crystal	symmetry	theory	formation energy [eV/atom]
orthorhombic Hf₂RuTiO₈	Cmmm	DFT-r2SCAN	-3.02
triclinic CaZrPbO₅	P1̄	DFT (LDA)	-2.64